{"formula": "Ti4N", "sg": "C2/m, no. 12", "xc": "r²SCAN", "incompressibility [GPa]": 151}
{"formula": "β-VTeO4", "xc": "r²SCAN+U", "volumetric mass density [g/cm3]": 4.95, "formation energy ΔEcp relative to the most competing phases [meV per atom]": 10}
{"formula": "Zn3In2Te6", "sg": "R3, no. 146", "xc": "r²SCAN", "modulus of rigidity (G) [GPa]": 19, "Young's modulus E [GPa]": 48}
{"formula": "Ca2BeN2", "sg": "C2/m, no. 12", "xc": "AFQMC on cohesion (against r²SCAN)", "AFQMC correction to the cohesive energy [eV/atom]": -0.20}
{"formula": "perovskite YVO3", "sg": "Pnma, no. 62", "xc": "r²SCAN+U", "volumetric mass density [g/cm3]": 5.53}
{"formula": "LaCo2H6", "sg": "Cmmm, no. 65", "xc": "r²SCAN", "calculated smallest direct gap [eV]": 0.60}
{"formula": "laihunite (Fe3Si2O8)", "xc": "r²SCAN+U", "modulus of rigidity (G) [GPa]": 68, "Young's modulus E [GPa]": 175}
{"formula": "Ca3MgTe4", "sg": "R-3m", "xc": "r²SCAN", "ΔEf [eV/atom]": -1.68}